crystal & case & theory & remark & uncorrected reaction energy for N uptake by the stoichiometric interface from N₂ at 0 K [eV per N added] \\
\hline
short-circuited Ru(0001)/wurtzite AlN(0001)/Ru(0001) capacitor & 8 cation planes thick, hcp Ru strained to fit the film, abrupt single-domain model, with 1 N added for each outermost cation at its top interface, polarized away from the top interface & PBEsol on r2SCAN+rVV10 geometries & not checked against measurements; includes any change in the interface's reconstruction & 0.61 \\